Computed values

compound	space group	theory	formation energy [eV/atom]
Al2BeSiN4	Pna21	r²SCAN	-1.49